DFT results

r²SCAN run on NiPt4Au (P4/mmm) finished: plasma frequency = 6.64 eV, rms Fermi velocity = 6.31 ×10⁵ m/s, resistivity times mean free path = 7.69 ×10⁻¹⁶ Ω m², lowest plasma frequency = 5.78 eV, highest plasma frequency = 7.04 eV, resistivity times mean free path along best axis = 6.78 ×10⁻¹⁶ Ω m²
r²SCAN run on CoAl2 (P-62m) finished: absorption of a small sphere in water (400 to 700 nm) = 11 μm²/μm³, absorption of a small sphere in water (700 to 1350 nm) = 5.8 μm²/μm³